Calculated properties

PBEsol run on RbIBr6 in P-1 finished: formation energy = -0.7 eV per atom